- wurtzite GaN, substitutional F impurity at the N site next to a substitutional Mn impurity at the Ga site (F_N–Mn_Ga), defect charge -1, electron spin 5/2, point symmetry ~C1: r2SCAN on HSE06 geometries net spin on all the F atoms 0.06 electrons, net spin on all the Ga atoms 0.15 electrons, net spin on all the Mn atoms 4.47 electrons, net spin on all the N atoms 0.32 electrons
- ZrHfO4 [Pc, no. 7], substitutional F impurity at the O site next to a substitutional La impurity at the Hf site (F_O–La_Hf), polar o-phase, (001) planes stacked Hf/Zr/Hf/Zr, q = +1, spin state S = 1/2, O site with a first shell of 1 Hf + 2 Zr at d_avg = 2.11 Å, local symmetry ~C1: DD-PBE0 on HSE06 geometries (remark: a lower, rearranged state exists) net spin on all the F atoms 0.00 electrons, net spin on all the Hf atoms -0.02 electrons, net spin on all the La atoms 0.03 electrons, net spin on all the O atoms 0.99 electrons, net spin on all the Zr atoms -0.01 electrons